## Ta2NbMo3 (space group R-3m), on the lattice of Hf2NbMo3
DFT (PBEsol) results
resistivity at 300 K: 36.6 μΩ cm

## VWS₂Te₂ (space group P3m1), in the unit cell of NbWS₂Te₂
PBEsol+DMFT results
largest lasting moment of a d shell in the paramagnet: 0.699 μB
largest instantaneous moment of a d shell: 1.944 μB
mass enhancement of the quasiparticles: 1.614

## TiCu$_3$ (space group Pm-3m)
HSE06 hybrid DFT results
net moment: 0.59 μB per atom

## BaNi$_3$Li$_2$ (space group P6/mmm), using the BaNi$_3$Zn$_2$ cell parameters
HSE12s results
calculated band gap: 0.00 eV

## Ba$_2$Sr$_2$Ti$_2$Te$_7$Se (space group P1)
DFT (PBEsol) results
remark: without LO-TO splitting
top optical phonon: 336 cm⁻¹

## CsHF (space group C2/m), at 3 GPa
SOGGA results
volume: 18.5 Å³ per atom

## Cu2TiF6 (space group P-31m)
r2SCAN meta-GGA results
energy of formation: -2.54 eV per atom

## ReFeB$_2$ (space group Amm2), using the MnFeB$_2$ cell parameters
DFT (PBEsol) results
net moment: 0.25 μB per atom

## W$_4$Cu (space group I4/mmm)
DFT-LDA results
calculated band gap: 0.00 eV

## BaSr5Si2O10 (space group Fmm2), -3.6% biaxial strain in the (001) plane
HISS+SOC results
calculated smallest direct gap: 6.130 eV

## Sr$_2$PbS$_4$ (space group P2$_1$/m)
DFT (PBEsol) results
volume: 26.8 Å³ per atom

## YAuAgIn (space group F-43m)
r2SCAN meta-GGA results
density of states within about 0.2 eV of the Fermi level: 0.347 states/eV per atom
mean Fermi velocity: 7.819 10⁵ m/s
Drude plasma energy (mean over directions): 5.232 eV
resistivity times mean free path, ρλ (mean over directions): 14.69 10⁻¹⁶ Ω m²

## ε-TaN (space group P-62m)
optB86b-vdW results
calculated band gap: 0.00 eV
experiment: band gap 0 eV (ε, hexagonal, a metal, no gap)

## Cd$_2$Zn$_5$STe$_6$ (space group R3m)
PET-OMat-S (machine-learned potential) results
remark: without LO-TO splitting
top optical phonon: 288 cm⁻¹

## KRb₂TeF (space group P4/mmm, tetragonal)
r2SCAN meta-GGA results
volume: 32.3 Å³ per atom

## In$_3$GaP$_3$As (space group Cm)
PET-MAD-S 1.6 (machine-learned potential) results
lowest optical phonon at the zone centre (negative if imaginary): 52.60 cm⁻¹

## NiCu$_2$Al (space group F-43m)
HSE06 hybrid DFT results
lowest optical phonon at the zone centre (negative if imaginary): 168.4 cm⁻¹

## ZrZnSb$_2$ (space group Amm2), using the ZrAlSb$_2$ cell parameters
MS-PBEl results
remark: doubtful
mean Fermi velocity: 5.192 10⁵ m/s

## MgAl$_2$GeN$_4$ (space group I-4)
DD-r2SCANH results
calculated band gap: 5.16 eV

## BaSrMg$_4$ (space group F-43m)
HSE06 hybrid DFT results
calculated band gap: 0.00 eV

## CsRbAgSb (space group Ama2)
r2SCAN meta-GGA results
energy of formation: -0.49 eV per atom

## rhombohedral Mo₂SSeTe₂ (space group R3m), -1.2% biaxial strain parallel to (0001)
HSE06 hybrid DFT results
calculated band gap: 1.04 eV

## inverse Heusler Mn2RuSn (space group F-43m)
PBEsol+DMFT results
largest lasting moment of a d shell in the paramagnet: 3.649 μB
largest instantaneous moment of a d shell: 3.792 μB

## Rb5LiO6 (space group Imm2)
r2SCAN meta-GGA results
remark: doubtful
hole mass (harmonic mean over directions): 4.359 m_e